crystal & symmetry & method & result \\
\hline
trigonal KTlRuBr6 & P-31c & r2SCAN+rVV10 & mean Bader charge (K) 0.85 e; mean Bader charge (Tl) 0.97 e; mean Bader charge (Ru) 0.86 e; mean Bader charge (Br) -0.45 e \\
rhombohedral Rb2LiRhF6 & R-3m & DFT-r2SCAN & energy above hull 0.0 meV/atom; cohesive energy 4.05 eV/atom; density 4.57 g/cm³ \\
rhombohedral Sr2La3CuFe4O15 & R-3m & r2SCAN+U & plasma frequency 1.77 eV; rms Fermi velocity 4.10 ×10⁵ m/s; resistivity times mean free path 67.6 ×10⁻¹⁶ Ω m²; lowest plasma frequency 1.66 eV; highest plasma frequency 1.83 eV; resistivity times mean free path along best axis 63.4 ×10⁻¹⁶ Ω m² \\
AuTeSe & P3m1 & r2SCAN+rVV10 & nearest neighbours (Au–Se) 2.71 Å; nearest neighbours (Au–Te) 2.77 Å \\
tetragonal YCu4In6 & I-42m & DFT-r2SCAN & field gradient Vzz (Y) 2.72 ×10²¹ V/m²; field gradient's asymmetry (Y) 0.00; field gradient Vzz (Cu) -1.91 ×10²¹ V/m²; field gradient's asymmetry (Cu) 0.64; quadrupole coupling size (Cu) 10.2 MHz; highest NQR line (Cu) 5.43 MHz \\
trigonal Sb4SiTe7 & P-3m1 & r2SCAN+rVV10 & mean Bader charge (Sb) 0.58 e; mean Bader charge (Si) 0.44 e; mean Bader charge (Te) -0.40 e \\
Pb(N3)Br & Pnma & DFT-r2SCAN & energy above hull 303 meV/atom; cohesive energy 3.73 eV/atom; density 5.73 g/cm³; formation energy with spin-orbit coupling 0.035 eV/atom \\
hexagonal SrCaNi4Sn2 & P-6m2 & DFT-r2SCAN & unscreened plasma energy of free electrons 5.11 eV; least unscreened plasma energy over polarisations 2.22 eV; lowest plasmon 12.08 eV; plasmonic quality −ε1/ε2 at 633 nm 0.05; sunlight absorbed by an opaque piece 44 %; daylight through a 10 nm film 37 % \\
orthorhombic ordered Ta2.2Nb0.8B4 & Immm & DFT-r2SCAN & absorption of a small sphere in water (400 to 700 nm) 15 μm²/μm³; absorption of a small sphere in water (700 to 1350 nm) 5.1 μm²/μm³ \\
rhombohedral Ag2GaAl4 & R-3m & DFT-r2SCAN & mean Bader basin volume (Ag) 20.2 Å³; mean Bader basin volume (Ga) 19.8 Å³; mean Bader basin volume (Al) 13.7 Å³ \\
monoclinic Ag5In2F12 & C2/m & DFT-r2SCAN & mean Bader charge (Ag) 0.88 e; mean Bader charge (In) 2.21 e; mean Bader charge (F) -0.74 e \\
LiFeGe2O6 & C2/c & DFT-HSE06 & calculated band gap 4.18 eV \\
rhombohedral Ba2BiTaO6 & R-3 & DFT-r2SCAN & hole mass (in the ab plane) 0.41 m_e; hole mass (along c) 0.53 m_e \\
tetragonal NpFeRh2 & P4/mmm & DFT-r2SCAN & volume 16.1 Å³/atom \\
KNaWO2F4 & P4/nmm & r2SCAN shifted to the HSE06 gap & onset of direct absorption at 1 per μm 4.50 eV; calculated onset above band gap 0.42 eV; onset of direct absorption at 10 per μm 6.12 eV; direct absorption at 589 nm 0.00 per μm; efficiency of an ideal solar cell 0.5 μm thick by direct absorption 0.0 % \\
monoclinic Lu2ZnO4 & C2/m & DFT-r2SCAN & elastic constant (C46) -12.4 GPa \\